crystal, symmetry, system, functional, remark, result
orthorhombic AgCNS, Pnnm, "Ge(N), 1 in 8", r2SCAN, -, net spin moment of the cell 1 μB; largest spin moment on one atom 0.172 μB
Ta2VO6, P42/mnm, "Sn substituting for V, 1 in 4", MS1, not the ground state, net spin moment of the cell 9 μB; largest spin moment on one atom 2.480 μB
LaSc3O6, R3, "Zr substituting for La, 1 in 4", MS0, -, net spin moment of the cell 0.999 μB; largest spin moment on one atom 0.480 μB
tetragonal BaO3Zr, I4/mcm, "Re(Zr), 1 in 6", r2SCAN+rVV10, -, net spin moment of the cell 3 μB; largest spin moment on one atom 1.648 μB
trigonal O6UV2, P-31m, "In(V), 1 in 6", r2SCAN, -, net spin moment of the cell 10 μB; largest spin moment on one atom 1.080 μB
2H-BaNiO3, P63/mmc, "As(Ni), 1 in 6", SCAN+rVV10, -, net spin moment of the cell 1 μB; largest spin moment on one atom 0.547 μB
chalcopyrite AlCuS2, -, "Pt(Al), 1 in 8", PBEsol+SOC, doubtful, net spin moment of the cell 1.005 μB
B3 MgTe, -, "P(Mg), 1 in 16", r2SCAN+D3(BJ)-ATM, -, net spin moment of the cell 1 μB; largest spin moment on one atom 0.482 μB
hexagonal CoGaLa3S7, P63, "V(S)^{0} (site 3 of 3), 24-atom cell", r2SCAN, -, net spin moment of the cell 6 μB; largest spin moment on one atom 2.490 μB
Y2MnNi4P3, P-4m2, "neutral P vacancy (4-fold site), 40-atom cell", HSE03, -, net spin moment of the cell 17.14 μB; largest spin moment on one atom 4.063 μB
hexagonal InNi3, -, "Rh(In), 1 in 6", PBEsol, doubtful, net spin moment of the cell 3.243 μB
rhombohedral HTaTe2, R3m, "Bi(Te) (site 2 of 2), 1 in 32", LDA, doubtful, net spin moment of the cell 0.200 μB; largest spin moment on one atom 0.040 μB
B1 BaO, -, "Ce(Ba), 25% Ce", r2SCAN+SOC, "doubtful: the moment doesn't fit the electron count, so bands are partly filled on this k-mesh", "net spin moment of the cell 1.388 μB; largest spin moment on one atom 1.060 μB; largest orbital moment on one atom, in size 0.192 μB"
K2LiBO3, C2, "neutral K vacancy (14-fold site), 28-atom cell", r2SCAN, -, net spin moment of the cell 1 μB; largest spin moment on one atom 0.128 μB
Na4CdAs2, R-3m, "neutral Na vacancy (9-fold site), 28-atom cell", WC, doubtful, net spin moment of the cell 0.256 μB; largest spin moment on one atom 0.058 μB
β-MgMoO4, C2/m, "Si(Mg) (site 2 of 2), 1 in 4", MVS, -, net spin moment of the cell 2 μB; largest spin moment on one atom 0.731 μB
tetragonal GeO8Zr3, I-42m, "C(O) (4-fold site), 1 in 16", LDA, -, net spin moment of the cell 2 μB; largest spin moment on one atom 0.715 μB
orthorhombic MoSe4V, Pmma, "Se(V)^{0}, 24-atom cell", LDA, doubtful, net spin moment of the cell 0.002 μB
trigonal Al4Ga4SSe7, P3m1, "Se(Ga)^{0} (site 3 of 4), 48-atom cell", rVV10, "doubtful: the moment doesn't fit the electron count, so bands are partly filled on this k-mesh", net spin moment of the cell 0.875 μB; largest spin moment on one atom 0.171 μB
rhombohedral CsI6Rb2Y, R3, "Se(I) (site 1 of 2), 1 in 18", r2SCAN, -, net spin moment of the cell 1 μB; largest spin moment on one atom 0.542 μB
hexagonal CoInNi2Sb, P-6m2, "Hg(In), 1 in 6", MS-PBEl, doubtful, net spin moment of the cell 4.112 μB
rhombohedral O9Te4, R-3, "I(Te) (6-fold site), 1 in 8", rev-vdW-DF2, doubtful, net spin moment of the cell 0.480 μB; largest spin moment on one atom 0.055 μB
rhombohedral C2CdNiO6, R-3, "Co(Ni), 1 in 7", r2SCAN+rVV10, -, net spin moment of the cell 15 μB; largest spin moment on one atom 2.657 μB
orthorhombic MgN2Si, Pna21, "Rh(Mg), 1 in 8", LDA, -, net spin moment of the cell 1 μB; largest spin moment on one atom 0.594 μB